Simulation summary

1. GeAsSe in Pnna, interstitial Co: r²SCAN+rVV10 with HSE06 band edges (remark: a lower state may be missing; less sure for a partly filled d or f shell; a charge may not be stable) (1+/0) defect level above the top of the valence band 1.62 eV, (1+/0) defect level below the bottom of the conduction band 0.65 eV, (0/1-) defect level above the top of the valence band 1.76 eV, (0/1-) defect level below the bottom of the conduction band 0.51 eV
2. tungstenite (WS₂) in P6₃/mmc, No. 194, Au at the W position (Au_W): HSE06 (remark: spin-orbit coupling matters here, and is left out; less sure for a partly filled d or f shell; a charge may not be stable; a lower state may be missing) (1-/2-) defect level above the top of the valence band 1.52 eV, (1-/2-) defect level below the bottom of the conduction band 0.07 eV
3. 2H-WSe2 in P63/mmc, interstitial Cr: DD-RSH-CAM (remark: a lower state may be missing; a less sure level; less sure for a partly filled d or f shell; a charge may not be stable; this method missed its lab check) (2+/1+) defect level above the top of the valence band 0.25 eV, (2+/1+) defect level below the bottom of the conduction band 1.26 eV
4. Sb_S in free-standing monolayer 2H-MoS₂: rev-vdW-DF2 (remark: such values missed their lab check) (1+/0) defect level above the top of the valence band -0.18 eV, (1+/0) defect level below the bottom of the conduction band 1.90 eV, Fermi-level position of the +1/0 charge-state transition, with the vacuum level as zero -6.34 eV, (0/1-) defect level above the top of the valence band 0.73 eV, (0/1-) defect level below the bottom of the conduction band 1.00 eV, Fermi-level position of the 0/-1 charge-state transition, with the vacuum level as zero -5.43 eV
5. diamond cubic Si, Sb–vacancy pair (E center) (Sb_Si–V_Si), net magnetization 1 μB (q = 0), 0 μB (q = -1), metastable geometry for q = 0: HISS (remark: the spin is unsure; may be a broken-symmetry spin state; it has rearranged away from the named sites; this method missed its lab check) (0/1-) defect level above the top of the valence band 1.22 eV, (0/1-) defect level below the bottom of the conduction band 0.19 eV
6. cubic Y2O3 in Ia-3, interstitial W: r²SCAN with HSE06 band edges (remark: a lower state may be missing; spin-orbit coupling matters here, and is left out; less sure for a partly filled d or f shell; an unsure finite-size correction; a charge may not be stable; the host's gap may be too narrow) (5+/4+) defect level above the top of the valence band 1.86 eV, (5+/4+) defect level below the bottom of the conduction band 3.79 eV, (4+/3+) defect level above the top of the valence band 1.92 eV, (4+/3+) defect level below the bottom of the conduction band 3.74 eV, (3+/2+) defect level above the top of the valence band 3.14 eV, (3+/2+) defect level below the bottom of the conduction band 2.52 eV
7. bixbyite Dy₂O₃, As at the Dy position (As_Dy), substitutional site 8a, coordination number 6 with O ligands, mean bond length at the site 2.28 Å: HSE06 (remark: the host's gap may be too narrow; 4f levels left out) (2+/0) defect level above the top of the valence band 2.67 eV, (2+/0) defect level below the bottom of the conduction band 2.80 eV, (0/2-) defect level above the top of the valence band 4.50 eV, (0/2-) defect level below the bottom of the conduction band 0.98 eV
8. HfO₂ in Pca2₁, No. 29, Pd at an interstitial site (Pdᵢ): HSE06 (remark: a lower state may be missing; less sure for a partly filled d or f shell; the host's gap may be too narrow; this method missed its lab check) (4+/2+) defect level above the top of the valence band 1.07 eV, (4+/2+) defect level below the bottom of the conduction band 5.01 eV, (2+/1+) defect level above the top of the valence band 2.46 eV, (2+/1+) defect level below the bottom of the conduction band 3.62 eV, (1+/0) defect level above the top of the valence band 2.93 eV, (1+/0) defect level below the bottom of the conduction band 3.14 eV